Calculated properties

We ran DD-PBE0 on HSE06 geometries on Hg on Ga's site in wurtzite GaN (P63mc) (charge 0, spin 1/2, about Cs symmetry, nucleus: Ga with 4 N at 1.94 to 1.95 Å, 3.51 Å from the atom with the most spin) (remark: the isotropic part lacks core polarization) and found that its A_iso(⁶⁹Ga) is -11.9 MHz and its anisotropic part (A∥ − a_iso)/2 of the ⁶⁹Ga hyperfine interaction is 0.37 MHz. When the iron-sulfur pair (Fe_Ga–S_O) in monoclinic gallium sesquioxide (charge +2, spin 5/2, on the O site with 3 Ga at a mean 1.91 Å and the Ga site with 6 O at a mean 2.00 Å, about C1 symmetry, nucleus: Ga with 4 O at 1.84 to 1.86 Å, 3.37 Å from the atom with the most spin) is calculated with r²SCAN on HSE06 geometries (remark: the isotropic part lacks core polarization; in a test radical the isotropic part was over 25% off the all-electron value), the A_iso(⁶⁹Ga) is 8.88 MHz and the anisotropic part (A∥ − a_iso)/2 of the ⁶⁹Ga hyperfine interaction is 0.90 MHz.